compound	symmetry	system	method	remark	result
bixbyite In2O3	Ia-3	C on O's site next to Sn on In's site, charge 0, spin 1/2, on the In site with 6 O at a mean 2.18 Å, about C1 symmetry, nucleus: In with 5 O at 2.14 to 2.43 Å and 1 C at 2.18 Å, 2.18 Å from the atom with the most spin	DD-PBE0 on HSE06 geometries	-	quadrupolar coupling constant C_Q of ¹¹⁵In -264 MHz; spin-up minus spin-down electron count in the atom's Voronoi cell -0.001 electrons
elementary step SiI2N(CH3)2(ad) → N(CH3)2(ad) + SiI2(ad) on HfSi(210) terminated by Si atoms (axis order b < c < a)	-	-	r²SCAN+rVV10//rev-vdW-DF2	the same calculation in rev-vdW-DF2 missed its lab check; only an estimate, as no saddle converged	barrier height from the adsorbed reactant to the transition state 0.39 eV
amorphous SiO2 with 1.4 free OH per nm²	-	etch step (*O)Si(OH)3 + H2O(g) + H2O(g) → *OH + H2O(g) + Si(OH)4(g) (H2O breaking the last Si-O back bond, with a second H2O as the proton's relay; once the site has reacted with 2 H2O), at the Si that starts bonded to O at 1.62, O at 1.62, O at 1.63 and O at 1.64 Å, whose 1.64 Å bond breaks, 1.45 nm² cell	r²SCAN+rVV10	one patch of a glass that a learned potential made; one site of one small amorphous model; the surface is metastable, as it has a lower form	lower bound on the imaginary frequency of the transition state 531 cm^-1
pre-reaction complex of the gas-phase protolysis TaI5 + CH3CH2OH → Ta(CH3CH2O)I4 + HI	-	spin multiplicity 1	ωB97M-V//ωB97X-D3(BJ)	not checked against measurements	ΔH(298 K) relative to separated reactants -84.8 kJ mol⁻¹
cubic CaF2	-	interstitial Ag, Δμ_i = 0 for all elements, relative to the elemental phases	hybrid DFT (HSE06)	a lower state may be missing; not checked against measurements	formation energy (E_F = E_g/2) 3.30 eV; favored charge state for the Fermi level at the gap center 1 e; charge-state +2 formation energy (E_F at the VB maximum) -2.98 eV; charge-state +1 formation energy (E_F at the VB maximum) -1.42 eV
substitutional S on Si sites at the (103)[010] symmetric tilt grain boundary of C11b-WSi2	-	one segregated atom for every 1.00 nm² of boundary	DFT (r2SCAN)	not checked against measurements	ΔE_seg,surf vs substitutional site in bulk WSi2, most stable site on either fracture surface, negative if bound -3.85 eV
adsorbed TiF4 on the silicon-terminated (111) surface of C54-phase TiSi2 already bearing 10.3 chlorine adatoms per square nanometer	-	1.36 nm² of surface per periodic cell	rev-vdW-DF2	the surface itself rearranges; the layer rearranges into a lower form than its reference; may include a further rebuilding of the surface	Bader charge on the adsorbate (net) -0.04 e; Δφ on adsorption 0.12 eV; highest harmonic vibrational frequency of the adsorbate 765 cm^-1
Ge diffusion along the Σ7 (21-30)[0001] symmetric tilt grain boundary in hcp Ru	-	-	RPBE	the same calculation in r2SCAN missed its lab check	substitutional germanium energy relative to the most stable germanium state there 0.00 eV; energy of substitutional Ge paired with an Ru-site vacancy, relative to the lowest-energy Ge state there 0.79 eV; Ge interstitial(cy) energy relative to the Ge ground-state configuration there 1.23 eV
H-terminated Si(111) (one H per surface Si atom)	-	ordered monolayer of the alkene C9H10 (Si-H* + R-CH=CH2 → Si-CH2CH2R*, R = benzyl), 3.13 molecules per square nanometre, with 2 in the computational cell	rev-vdW-DF2	not checked against measurements	reaction energy per molecule relative to the uncoated surface and gas-phase molecules (negative = favorable) -1.80 eV; monolayer formation energy per unit area from the uncoated surface and the gas (negative if favourable) -5.6 eV/nm²
amorphous InGaZnO4 with 6.9 OH per nm²	-	band of the Si-H stretch of SiH2 bonded to two O (the higher in wavenumber of 2 such; one mode per cell) at the reacting site after the step O-H* + O-SiH2(NHtBu)* → (O)2SiH2* + tBuNH2 (earlier: SiH2(NHtBu)2 binds at O-H and loses NHtBu as tBuNH2), 1.2 nm² cell	DFT (PBEsol)	not checked against measurements; one small patch, and a learned potential made the glass; the product may have lower forms	I_IR per cell (E ⊥ surface) 91 km/mol
lutetium–rhenium neutral-atom pair in isolation	-	lowest electronic state found, relative to the separated-atom limit	scalar-relativistic r²SCAN	not checked against measurements; lacks spin-orbit coupling, which matters here	interatomic potential energy U(r) at r = 1.8 Å 1.983 eV; interatomic potential energy U(r) at r = 2 Å -1.005 eV; interatomic potential energy U(r) at r = 2.2 Å -2.120 eV
HCOO adsorbed on Rh(100)	-	-	rev-vdW-DF2	-	nearest-neighbour O_ads–Rh_surf distance 2.08 Å; d(O–C) in the adsorbate 1.26 Å; d(C–H) in the adsorbate 1.11 Å
amorphous indium gallium zinc oxide with an atomic ratio of In:Ga:Zn = 2:3:1	-	In atom (neighbours O at 2.00, 2.04, 2.08 and 2.12 Å; nearest metal Zn at 2.93 Å; 2.39 Å from the defect) at an O vacancy (charge +2; the missing O was bonded to 3 In and 1 Ga; nearest metals In at 2.4 Å, In at 2.4 Å, In at 2.5 Å, Ga at 2.6 Å and Ga at 2.6 Å)	DFT (r2SCAN)	such values missed their lab check, which had only other elements; a learned potential made the glass; includes a lasting rearrangement of the glass	nuclear quadrupole interaction constant C_Q(¹¹⁵In) 196 MHz; quadrupole asymmetry parameter η 0.56
the transition state of the gas-phase protolysis VOCl3 + CH3CH(CH3)OH → VO(CH3CH(CH3)O)Cl2 + HCl	-	singlet path	ωB97X-D3(BJ)	-	d(V–Cl) of the breaking bond 2.69 Å; MBO of the breaking V–Cl bond 0.48; d(H–O) of the breaking bond 1.32 Å; MBO of the breaking H–O bond 0.27; V···O separation in the nascent bond 1.86 Å; forming-bond V-O Mayer BO 0.74
reaction NiCp(NO)* → Ni(cyclo[CCHCHCHCH])(NO)* + H* on Ni/Si-terminated NiSi(111) precovered with 2.6 N(CH3)2 per nm²	-	1.16 nm² of surface per periodic cell	harmonic transition-state theory on rev-vdW-DF2	this method missed its lab check on clean surfaces' barriers; the layer rearranges into a higher form than its reference, and a lower one may exist; a lower path may have been missed; may be too fast, as any rise to the separated fragments isn't counted	log10 of the reactive sticking coefficient at 300 °C, neglecting site blocking by the layer -0.1
α-In2Se3-type Al2SSe2 monolayer ordered S-Al-Se-Al-Se upward	-	the polar form is the one with its fourfold metal below, lowest form kept from a search in a 1×1 cell, on the polar form's lattice, space group P3m1	r²SCAN+rVV10	not checked against measurements; only roughly relaxed, and may have returned to the polar or another known form	energy relative to the polar phase -5.00 meV per 5-atom cell; unsigned electrostatic potential step across it 1.99 V; thickness d (outermost atomic plane to outermost atomic plane) 6.09 Å
C	Fd-3m	substitutional Fe, charge state +1, 1 unpaired electron, free-carrier scattering neglected, defect concentration 1 × 10²⁰ cm⁻³	r²SCAN + T-matrix and Boltzmann transport	this method missed its lab check on dopants that give free carriers; leaves out scattering by the defect's spin or reorientation	κ_L (300 K, boundary MFP 20 nm) 63.6 W/(m·K); κ_L (300 K, boundary MFP 100 nm) 174 W/(m·K); κ_L (300 K, boundary MFP 1000 nm) 339 W/(m·K)
AlAs	F-43m	under uniaxial tension along [211], all other stress components relaxed	DFT (r2SCAN)	-	true stress in tension at 1% strain 1.19 GPa; true stress in tension at 2.5% strain 2.93 GPa; true stress in tension at 5% strain 5.75 GPa; true stress in tension at 7.5% strain 8.36 GPa; true stress in tension at 10% strain 10.7 GPa; true stress in tension at 12.5% strain 12.8 GPa
monoclinic HfO2	P21/c	As atom occupying an O lattice site, O site with CN = 3, charge q = +1, As off-site after optimization, akin to a close interstitial–vacancy pair	DFT (r2SCAN)	-	interatomic distance from As to its 2nd nearest Hf among the neighbours of As and of its original site 2.56 Å; As–Hf bond-stretching force constant k (2nd closest Hf among the neighbours of As and of its original site) 8.8 eV/Å²; d(As–O) for the 3rd closest O neighboring As or its starting site 3.09 Å; As–O stretching force constant for the 3rd nearest O among the neighbors of As and of its initial site 1.7 eV/Å²; As–O distance (4th nearest O among the neighbors of As and of its original site) 3.16 Å; k_stretch(As–O) for the 4th closest O to As among those adjacent to it or to its initial site 0.9 eV/Å²
amorphous Si2N2O with surface densities of 1.7 NH2, 3.4 OH and 3.4 NH per nm²	-	Cl atom (bonded to Al; accepting 2 H bonds from O) of intact adsorbed AlMe2Cl, adsorbed at an areal density of 0.85/nm²	PBEsol ΔSCF on r²SCAN+rVV10 geometries	not checked against measurements; one small patch, and a learned potential made the glass; the surface is metastable, as it has a lower form	Cl 2p3/2 CLS relative to Cl bonded to Al in gas-phase dimethylaluminium chloride -1.41 eV
free-standing ZrO2 slab (parent phase: tetragonal P42/nmc, orientation: (001), cation layers: 6)	-	indices based on a 3.6 × 3.6 × 5.2 Å unit cell, Cl substituted for 1 O per 26 Å² on each face, 2 Cl per O removed	PBEsol on r²SCAN+rVV10 geometries	not checked against measurements; the bare film is only metastable; it may have no barrier to the lower form; only metastable	surface reaction energy for HCl on the bare film, per O swapped for 2 Cl with H2O eliminated (negative if downhill) -0.410 eV
amorphous indium gallium zinc oxide with an atomic ratio of In:Ga:Zn = 1:1:2	-	Ga atom (bonded to 4 O and 1 H; to 4 O without the defect; 1.72 Å from the defect) at an O vacancy holding one H (charge -1; as H on metal; the missing O was bonded to 1 In, 1 Ga and 2 Zn; nearest metals In at 1.7 Å, Zn at 2.1 Å, Zn at 2.2 Å, Ga at 2.6 Å and Ga at 3.5 Å)	HSE06 on r²SCAN geometries	such values missed their lab check; a learned potential made the glass; metals trap two of the electrons, and in HSE06 such forms are almost never as stable as charge +1	C_Q (e²qQ/h) of ⁷¹Ga -17.1 MHz
GaN	-	vacant Ga site complexed with an In atom occupying a Ga lattice site, charge state -2, total spin 1/2, point group approx. Cs	r²SCAN on HSE06 geometries	-	total spin population on the Ga atoms -0.02 electrons; total spin population on the In atoms -0.01 electrons; total spin population on the N atoms 1.02 electrons
amorphous In-Ga-Zn oxide (In:Ga:Zn = 3:1:1)	-	O atom (bonded to 3 In and 1 Zn; 3.11 Å from the defect) at interstitial H (charge +1; as a hydroxyl; nearest metals In at 2.6 Å, Ga at 2.7 Å, In at 2.7 Å, In at 2.9 Å and In at 3.0 Å)	HSE06 on r²SCAN geometries	such values missed their lab check; a learned potential made the glass	C_Q(¹⁷O) 2.25 MHz